First-principles data

Ga2Cu3Ni6Si(0001) surface (space group P-3m1), slab: large; the study of adsorption in BEEF-vdW (on RPBE's structures); spread of the adsorption energy of CH3 over BEEF-vdW's ensemble: 0.13 eV